Simulation summary

When CdLaAsO (P4/nmm, no. 129) is calculated with r2SCAN meta-GGA, the number of electrons in occupied 4s states per As atom is 1.8, the centroid of the occupied As 4s PDOS (E_VBM = 0) is -10.55 eV, the number of electrons in occupied 4p states per As atom is 4.4, the centroid of the occupied As 4p PDOS (E_VBM = 0) is -2.26 eV, the number of electrons in occupied 2p states per O atom is 4.7 and the centroid of the occupied O 2p PDOS (E_VBM = 0) is -3.75 eV. We ran r2SCAN meta-GGA on IrRu₂ScC (P4/mmm, no. 123) and found that its number of electrons in occupied 2p states per C atom is 3.2 and its carbon 2p band centre (filled states only, Fermi level at zero) is -6.31 eV. We ran r2SCAN meta-GGA on InRh₂Y (P4/mmm, no. 123) and found that its number of electrons in occupied 4d states per Y atom is 2.0, its yttrium 4d band centre (filled states only, Fermi level at zero) is -3.09 eV, its number of electrons in occupied 4d states per Rh atom is 8.5, its rhodium 4d band centre (filled states only, Fermi level at zero) is -2.51 eV, its number of electrons in occupied 5s states per In atom is 1.0 and its indium 5s band centre (filled states only, Fermi level at zero) is -6.73 eV. When In₂CuRh₄Ni (P4/mmm, no. 123) is calculated with r2SCAN meta-GGA, the number of electrons in occupied 3d states per Ni atom is 8.6, the nickel 3d band centre (filled states only, Fermi level at zero) is -2.27 eV, the number of electrons in occupied 4d states per Rh atom is 8.4, the rhodium 4d band centre (filled states only, Fermi level at zero) is -2.15 eV, the number of electrons in occupied 3d states per Cu atom is 9.7 and the copper 3d band centre (filled states only, Fermi level at zero) is -2.17 eV.